Formula & Symmetry & System & Theory & Result \\
\hline
Heusler TiRu2Al & Fm-3m & - & MACE-MPA-0 (machine-learned potential) & shear modulus (Hill average) 104.5 GPa; Young's modulus (Hill average) 266.9 GPa; elastic constant C11 392.7 GPa; elastic constant C12 102.0 GPa; elastic constant C44 83.64 GPa; Poisson's ratio (Hill average) 0.276 \\
As4Ga3In3P2 & P3m1 & - & PET-MAD-S 1.6 (machine-learned potential) & shear modulus (Hill average) 33.86 GPa; Young's modulus (Hill average) 85.90 GPa; elastic constant C11 108.7 GPa; elastic constant C12 43.46 GPa; elastic constant C13 28.78 GPa; elastic constant C33 137.6 GPa \\
HfPd4Zn & F-43m & - & PET-OMat-S (machine-learned potential) & shear modulus (Hill average) 54.42 GPa; Young's modulus (Hill average) 145.5 GPa; elastic constant C11 197.8 GPa; elastic constant C12 124.6 GPa; elastic constant C44 70.94 GPa; Poisson's ratio (Hill average) 0.337 \\
GaO4V & Cmmm & fixed GaTaO4 cell & r2SCAN & shear modulus (Hill average) 84.09 GPa; Young's modulus (Hill average) 204.9 GPa; Poisson's ratio (Hill average) 0.218; longitudinal speed of sound in a polycrystal 7.041 km/s; transverse speed of sound in a polycrystal 4.228 km/s \\
Cd2LiScTe4 & I-42m & - & PET-OMAD-S (machine-learned potential) & shear modulus (Hill average) 7.82 GPa; Young's modulus (Hill average) 21.63 GPa; elastic constant C11 38.50 GPa; elastic constant C12 28.94 GPa; elastic constant C13 27.06 GPa; elastic constant C33 36.46 GPa \\
BaIn2SnO6 & R-3 & - & r2SCAN & shear modulus (Hill average) 43.08 GPa; Young's modulus (Hill average) 111.8 GPa; elastic constant C11 217.6 GPa; elastic constant C12 80.57 GPa; elastic constant C13 37.45 GPa \\
As5B2In4Sb & P3m1 & - & BEEF-vdW & shear modulus (Hill average) 17.10 GPa; Young's modulus (Hill average) 46.10 GPa; elastic constant C11 63.95 GPa; elastic constant C12 44.58 GPa; elastic constant C13 32.29 GPa; elastic constant C33 118.1 GPa \\
Eu2STe & Pmc21 & - & PBEsol & shear modulus (Hill average) 21.10 GPa; Young's modulus (Hill average) 53.74 GPa; largest spin moment on one atom 6.804 μB; Poisson's ratio (Hill average) 0.274; longitudinal speed of sound in a polycrystal 3.272 km/s; transverse speed of sound in a polycrystal 1.827 km/s \\